Computed values

Al_6/h-BN monolayer, most stable flat-lying geometry; r2SCAN+rVV10; shortest Al-Al distance within the cluster: 2.48 Å; shortest distance to a surface N atom: 3.26 Å; net Hirshfeld spin moment on the cluster: 0.1 μB; adhesion energy against the free cluster frozen in this shape (positive if bound): 0.84 eV
Al_4 cluster on monolayer WS$_{2}$, most stable flat-lying geometry; r2SCAN+rVV10; shortest Al-Al distance within the cluster: 2.61 Å; shortest distance to a surface S atom: 2.48 Å; net Bader charge on the cluster: 1.24 e; net Hirshfeld spin moment on the cluster: 0.0 μB; adhesion energy against the free cluster frozen in this shape (positive if bound): 1.89 eV
a 6-atom Al cluster on α-cristobalite SiO2(101) with 4.9 single silanols per nm², lowest heaped or upright form; r2SCAN+rVV10 (remark: may include a change of the surface itself); shortest Al-Al distance within the cluster: 2.50 Å; shortest distance to a surface O atom: 1.98 Å; net Hirshfeld spin moment on the cluster: 0.0 μB; adhesion energy against the free cluster frozen in this shape (positive if bound): 1.70 eV
Al_3 on bare Si(100)-p(2×2) featuring buckled surface dimers, no passivation, most stable flat-lying geometry; r2SCAN+rVV10; shortest Al-Al distance within the cluster: 2.72 Å; shortest distance to a surface Si atom: 2.49 Å; net Bader charge on the cluster: 3.06 e; net Hirshfeld spin moment on the cluster: 0.2 μB; adhesion energy against the free cluster frozen in this shape (positive if bound): 8.45 eV
adsorbed aluminum cluster of 5 atoms on clean monoclinic HfO$_{2}$($\bar{1}$11), most stable flat-lying geometry; r2SCAN+rVV10 (remark: the flat form isn't level); shortest Al-Al distance within the cluster: 2.50 Å; shortest distance to a surface O atom: 1.79 Å; net Bader charge on the cluster: 1.28 e; net Hirshfeld spin moment on the cluster: 0.5 μB; adhesion energy against the free cluster frozen in this shape (positive if bound): 5.45 eV
Al6 cluster on Al(111), minimum-energy piled-up or vertical arrangement; r2SCAN+rVV10; shortest Al-Al distance within the cluster: 2.61 Å; shortest distance to a surface Al atom: 2.61 Å; net Hirshfeld spin moment on the cluster: 0.0 μB; adhesion energy against the free cluster frozen in this shape (positive if bound): 8.52 eV
supported Al_5 cluster on bare α-Al$_{2}$O$_{3}$(0001), most stable flat-lying geometry; r2SCAN+rVV10 (remark: the flat form isn't level); shortest Al-Al distance within the cluster: 2.58 Å; shortest distance to a surface O atom: 1.85 Å; net Hirshfeld spin moment on the cluster: 0.3 μB; adhesion energy against the free cluster frozen in this shape (positive if bound): 7.84 eV
a 3-atom Al cluster on θ-TaN(0001), with a full layer of NH in the places of the next N, lowest flat-lying form; PBEsol (remark: an idealized termination); shortest Al-Al distance within the cluster: 2.85 Å; shortest distance to a surface N atom: 1.92 Å; net Bader charge on the cluster: 4.19 e; net Hirshfeld spin moment on the cluster: 0.0 μB; adhesion energy against the free cluster frozen in this shape (positive if bound): 6.29 eV
5-atom aluminum cluster on the (110) surface of tungsten, most stable flat-lying geometry; r2SCAN+rVV10; shortest Al-Al distance within the cluster: 2.65 Å; shortest distance to a surface W atom: 2.60 Å; net Bader charge on the cluster: 3.11 e; net Hirshfeld spin moment on the cluster: 0.0 μB; adhesion energy against the free cluster frozen in this shape (positive if bound): 14.39 eV
a 4-atom Al cluster on TiN(111), with a full layer of NH in the places of the next N, lowest heaped or upright form; r2SCAN+rVV10 (remark: an idealized termination); shortest Al-Al distance within the cluster: 2.64 Å; shortest distance to a surface N atom: 1.91 Å; net Bader charge on the cluster: 4.50 e; net Hirshfeld spin moment on the cluster: 0.7 μB; adhesion energy against the free cluster frozen in this shape (positive if bound): 7.34 eV
6-atom aluminum cluster on the (100) surface of copper, most stable flat-lying geometry; r2SCAN+rVV10; shortest Al-Al distance within the cluster: 2.62 Å; shortest distance to a surface Cu atom: 2.43 Å; net Bader charge on the cluster: 4.34 e; net Hirshfeld spin moment on the cluster: 0.0 μB; adhesion energy against the free cluster frozen in this shape (positive if bound): 13.33 eV
2-atom aluminum cluster on the (110) surface of tantalum, most stable flat-lying geometry; r2SCAN+rVV10; shortest Al-Al distance within the cluster: 2.68 Å; shortest distance to a surface Ta atom: 2.63 Å; net Bader charge on the cluster: 0.23 e; net Hirshfeld spin moment on the cluster: 0.0 μB; adhesion energy against the free cluster frozen in this shape (positive if bound): 6.65 eV
6-atom aluminum cluster on the (0001) surface of ruthenium, most stable flat-lying geometry; r2SCAN+rVV10; shortest Al-Al distance within the cluster: 2.71 Å; shortest distance to a surface Ru atom: 2.52 Å; net Bader charge on the cluster: 6.26 e; net Hirshfeld spin moment on the cluster: 0.0 μB; adhesion energy against the free cluster frozen in this shape (positive if bound): 17.63 eV
supported Al_6 cluster on bare GaN(10$\bar{1}$0), minimum-energy piled-up or vertical arrangement; r2SCAN+rVV10; shortest Al-Al distance within the cluster: 2.45 Å; shortest distance to a surface N atom: 1.92 Å; net Hirshfeld spin moment on the cluster: 0.0 μB; adhesion energy against the free cluster frozen in this shape (positive if bound): 12.31 eV